First-principles data

hexagonal Mg2Ni in P6222
functional: RPBE
density of states within about 0.4 eV of the Fermi level: 0.502 states/eV per atom

cubic Cr₃Si (trichromium silicide) in #223, neutral missing Si atom, supercell size: 32 atoms
functional: PW91
density of states within about 0.4 eV of the Fermi level: 0.717 states/eV per atom

Mn3Ir in P63/mmc, Mo substituting for Mn, 8.33% Mo
functional: PBE
remark: doubtful
density of states within about 0.4 eV of the Fermi level: 1.145 states/eV per atom
spin polarisation near the Fermi level: -1.53 %
largest spin moment on one atom: 1.142 μB

monoclinic ordered Si₁.₅Ge₀.₅C in #4
functional: LDA
density of states within about 0.4 eV of the Fermi level: 0.126 states/eV per atom

tetragonal Ta₂Si (ditantalum silicide) in #140
functional: r2SCAN
density of states within about 0.4 eV of the Fermi level: 0.541 states/eV per atom

Se₆TaTi₂, P atom occupying a Se lattice site (next to 3 Ti) in a sheet, 8.33% P-doped
functional: r2SCAN
density of states within about 0.4 eV of the Fermi level: 0.357 states/eV per atom

cubic Ag₂AlSc in #225, neutral missing Sc atom, supercell size: 32 atoms
functional: PBE
density of states within about 0.4 eV of the Fermi level: 0.433 states/eV per atom

calcite-type iron(III) borate in #167, Si atom occupying a B lattice site, 25% Si-doped
functional: r2SCAN+rVV10
remark: not the ground state
density of states within about 0.4 eV of the Fermi level: 0.441 states/eV per atom
spin polarisation near the Fermi level: -100 %
net spin moment of the cell: 19 μB
largest spin moment on one atom: 4.123 μB

hexagonal AlSn₃Zr₅ in #193
functional: LDA
density of states within about 0.4 eV of the Fermi level: 0.599 states/eV per atom

Ta2NbC3 in P-6m2, neutral Nb vacancy, 36-atom cell
functional: PBEsol
density of states within about 0.4 eV of the Fermi level: 0.312 states/eV per atom

cubic Nb₆PbSi in #200
functional: PBEsol
remark: doubtful: the average over energy may be far from the value at the Fermi level itself, and can even change the other way
density of states within about 0.4 eV of the Fermi level: 0.986 states/eV per atom

face-centered cubic elemental ruthenium
functional: PBEsol+D3(BJ)-ATM
density of states within about 0.4 eV of the Fermi level: 1.035 states/eV per atom
shear modulus (Hill average): 215.0 GPa
Young's modulus (Hill average): 537.6 GPa
elastic constant C11: 542.5 GPa
elastic constant C12: 267.2 GPa
elastic constant C44: 289.9 GPa
experimental value: Ru (hcp, P63/mmc): shear modulus = 173 GPa (298 K, annealed), Young's modulus = 431.49 GPa